r2SCAN+rVV10 gives CsMn2Zn2As3 in No. 99 a density of 5.42 g/cm³, an energy above competing phases of -2 meV/atom and a cohesive energy of 3.02 eV/atom. r2SCAN gives KBa3Sn3Cl13 in No. 146 a density of 3.18 g/cm³, an energy above competing phases of 37 meV/atom and a cohesive energy of 3.72 eV/atom. PBE gives inverse Heusler Fe2CoSi a density of 7.50 g/cm³, an energy above competing phases of -11 meV/atom, a cohesive energy of 5.21 eV/atom and a states at Fermi level of 0.36 per eV per atom. r2SCAN predicts that Ba2Bi2MnO6 in Imm2 has a density of 7.34 g/cm³, an energy above competing phases of 141 meV/atom, a cohesive energy of 4.64 eV/atom and a states at Fermi level of 0.11 per eV per atom. r2SCAN+U predicts that CrMoF7 in No. 15 has a density of 3.45 g/cm³ and an energy above competing phases of 42 meV/atom. r2SCAN predicts that Fe3Co4Si in I4/mmm has a density of 7.97 g/cm³, an energy above competing phases of 14 meV/atom, a cohesive energy of 5.00 eV/atom and a states at Fermi level of 0.23 per eV per atom. r2SCAN gives Li3Mn4Ni4Ge4 in No. 215 a density of 6.66 g/cm³, a cohesive energy of 3.79 eV/atom and a states at Fermi level of 0.26 per eV per atom. r2SCAN gives KAl(CO3)2 in No. 167 a density of 2.72 g/cm³ and a cohesive energy of 5.76 eV/atom. r2SCAN predicts that ZrCuSiAs in P4/nmm has a density of 6.62 g/cm³, an energy above competing phases of 14 meV/atom, a cohesive energy of 4.96 eV/atom and a states at Fermi level of 0.15 per eV per atom. r2SCAN gives La2MnO4 in No. 64 a density of 6.46 g/cm³, an energy above competing phases of 83 meV/atom and a cohesive energy of 6.31 eV/atom. r2SCAN+rVV10 gives NaFe4S4 in Cmmm a density of 3.87 g/cm³, an energy above competing phases of 48 meV/atom and a cohesive energy of 4.29 eV/atom. r2SCAN+U predicts that Sr4Fe2O7 in C2/m has a density of 5.15 g/cm³. r2SCAN gives TiCu2 in No. 63 a density of 7.38 g/cm³, an energy above competing phases of -9 meV/atom, a cohesive energy of 4.29 eV/atom and a states at Fermi level of 0.30 per eV per atom. r2SCAN gives RbBiF6 (rubidium hexafluorobismuthate) in No. 225 a density of 3.08 g/cm³, an energy above competing phases of 34 meV/atom and a cohesive energy of 3.40 eV/atom. r2SCAN+rVV10 predicts that La2TeI2 in No. 166 has a density of 5.67 g/cm³, an energy above competing phases of -5 meV/atom, a cohesive energy of 4.51 eV/atom and a states at Fermi level of 0.51 per eV per atom. r2SCAN+D4 gives GaH2(BH4) (gallaborane) in No. 4 a density of 1.82 g/cm³ and an energy above competing phases of 70 meV/atom.